{"compound": "amorphous InGaZnO4 (a-InGaZnO4)", "system": "Ga atom (bonded to 4 O; to 5 O without the defect; 3.59 Å from the defect) at an O vacancy holding one H (charge +1; as H on metal; the missing O was bonded to 3 In and 1 Zn; nearest metals Zn at 2.1 Å, In at 2.1 Å, In at 2.6 Å, In at 2.8 Å and Ga at 3.0 Å)", "method": "HSE06 on r2SCAN geometries", "remark": "such values missed their lab check; a learned potential made the glass; the structure isn't a minimum in HSE06", "quadrupole coupling C_Q of ⁷¹Ga [MHz]": -31.7}